DFT results

formula; symmetry; case; method; remark; surface energy [J/m2]; experiment
testibiopalladite (PdSbTe); -; (001) slab, thickness t = 10.0 Å; PET-OMat-S (machine-learned potential); -; 0.4; -
RuSe2; No. 58; (100) slab, thickness t = 12.3 Å; DFT (PBE); -; 1.4; -
orthorhombic MgSiN2; No. 33; (010) slab, thickness t = 9.7 Å; DFT-LDA; doubtful: it includes the strain energy of another functional's geometry; 2.3; -
rock-salt PbTe; No. 225; (110) slab, thickness t = 4.6 Å; DFT (PBEsol); -; 0.3; -
CrTaO4; Cmmm; (010) surface, 9.8 Å film; DFT (PBEsol); -; 0.7; -
MgCdZnO3; P3m1; (11-20) surface, 4.7 Å film; r2SCAN meta-GGA; doubtful: it includes the strain energy of another functional's geometry; 1.5; -
Zr2NbMoC4; No. 12; (010) slab, thickness t = 4.8 Å; DFT (PBE); -; 2.9; -
PtCu2; No. 164; (11-20) slab, thickness t = 6.7 Å; DFT (PBE); -; 1.7; -
beta-Si3N4; -; (0001) slab, thickness t = 5.8 Å; r2SCAN meta-GGA; doubtful: it includes the strain energy of another functional's geometry; 2.9; Si3N4 (phase not stated): mean surface energy 1.8 J/m² (clean powder surface)
CrVP2; No. 44; (010) slab, thickness t = 4.7 Å; DFT (PBE); doubtful; 2.6; -
TaMoN2; P63/mmc; (11-20) surface, 4.4 Å film; rev-vdW-DF2; doubtful: it includes the strain energy of another functional's geometry; 3.1; -
LiCuClBr; No. 156; (11-20) slab, thickness t = 15.5 Å; PET-OMAD-S (machine-learned potential); -; 0.0; -
CoNiAl2; No. 139; (100) slab, thickness t = 4.1 Å; DFT (PBE); -; 1.9; -
rock-salt ZrC; -; (110) slab, thickness t = 10.0 Å; DFT-LDA; doubtful: it includes the strain energy of another functional's geometry; 3.6; ZrC (Fm-3m): mean surface energy 0.9 J/m²
ZrSiO4; No. 119; (100) slab, thickness t = 5.6 Å; DFT (PBEsol); -; 0.7; -
MoGeSi; No. 107; (110) slab, thickness t = 4.6 Å; DFT (PBE); doubtful: it includes the strain energy of another functional's geometry; 1.8; -